Within derived from HSE06, and from the study of doping limits (r2SCAN+rVV10, against HSE06's band edges), orthorhombic SiSe in Cmc21 is found to have a span between the two doping limits of 2.66 eV.
Within derived from HSE06, and from the study of doping limits (r2SCAN+rVV10, against HSE06's band edges), wurtzite-derived orthorhombic ZnSnN2 in Pna21 is found to have a span between the two doping limits of 1.42 eV.
orthorhombic Sr2CdAs2 in Cmc21 was studied in derived from HSE06, and from the study of doping limits (r2SCAN+rVV10, against HSE06's band edges), where its span between the two doping limits equals 1.60 eV.
Within derived from HSE06, and from the study of doping limits (r2SCAN, against HSE06's band edges), chalcopyrite MgSnAs2 in I-42d is found to have a span between the two doping limits of 1.21 eV.
tetragonal CuZn2AlSe4 in I-42m was studied in derived from HSE06, and from the study of doping limits (r2SCAN+rVV10, against HSE06's band edges), where its span between the two doping limits equals 1.05 eV.
Within derived from HSE06, and from the study of doping limits (r2SCAN+rVV10, against HSE06's band edges), cubic ordered Hg0.25Cd0.75Te in P-43m is found to have a span between the two doping limits of 1.40 eV.
orthorhombic Y2Te2S in Fddd was studied in derived from HSE06, and from the study of doping limits (r2SCAN+rVV10, against HSE06's band edges), where its span between the two doping limits equals 1.83 eV.
orthorhombic ordered CdTe0.25Se0.75 in Pmm2 was studied in derived from HSE06, and from the study of doping limits (r2SCAN, against HSE06's band edges), where its span between the two doping limits equals 2.30 eV.
Within derived from HSE06, and from the study of doping limits (r2SCAN+rVV10, against HSE06's band edges), sphalerite ZnTe is found to have a span between the two doping limits of 2.42 eV.
Within derived from HSE06, and from the study of doping limits (r2SCAN+rVV10, against HSE06's band edges), rhombohedral ordered Hg0.5Cd0.5Te0.5Se0.5 in R3m is found to have a span between the two doping limits of 1.28 eV.
orthorhombic K2SnTe3 in Cmce was studied in derived from HSE06, and from the study of doping limits (r2SCAN, against HSE06's band edges), where its span between the two doping limits equals 1.37 eV.
Within derived from HSE06, and from the study of doping limits (r2SCAN, against HSE06's band edges), hexagonal InGaO3 in P63/mmc is found to have a span between the two doping limits of 3.68 eV.
wurtsalt ZnZrN2 was studied in derived from HSE06, and from the study of doping limits (r2SCAN, against HSE06's band edges), where its span between the two doping limits equals 1.06 eV.
Within derived from HSE06, and from the study of doping limits (r2SCAN+rVV10, against HSE06's band edges), tetragonal CdBe4Te5 in I-4 is found to have a span between the two doping limits of 2.67 eV.
cubic Sm2MgSe4 in Fd-3m was studied in derived from HSE06, and from the study of doping limits (r2SCAN, against HSE06's band edges), where its span between the two doping limits equals 2.16 eV.
ilmenite-type ZnTiO3 in R-3 was studied in derived from HSE06, and from the study of doping limits (r2SCAN, against HSE06's band edges), where its span between the two doping limits equals 2.02 eV.
orthorhombic RbEr2Cu3Se5 in Cmcm was studied in derived from HSE06, and from the study of doping limits (r2SCAN+rVV10, against HSE06's band edges), where its span between the two doping limits equals 0.85 eV.
orthorhombic PrInO3 in Pnma was studied in derived from HSE06, and from the study of doping limits (r2SCAN, against HSE06's band edges), where its span between the two doping limits equals 3.34 eV.
MgInAlTe4 in I-4 was studied in derived from HSE06, and from the study of doping limits (r2SCAN, against HSE06's band edges), where its span between the two doping limits equals 0.95 eV.
Within derived from HSE06, and from the study of doping limits (r2SCAN+rVV10, against HSE06's band edges), tetragonal ordered Mg0.25Zn0.75Te in I-42m is found to have a span between the two doping limits of 2.26 eV.
hexagonal YAgO2 in P63/mmc was studied in derived from HSE06, and from the study of doping limits (r2SCAN, against HSE06's band edges), where its span between the two doping limits equals 2.15 eV.
2H-MoS2 was studied in derived from HSE06, and from the study of doping limits (r2SCAN+rVV10, against HSE06's band edges), where its span between the two doping limits equals 4.21 eV.
Within derived from HSE06, and from the study of doping limits (r2SCAN, against HSE06's band edges), Ruddlesden-Popper Ba2SnO4 is found to have a span between the two doping limits of 3.58 eV.
Within derived from HSE06, and from the study of doping limits (r2SCAN, against HSE06's band edges), rhombohedral In6WO12 in R-3 is found to have a span between the two doping limits of 1.59 eV.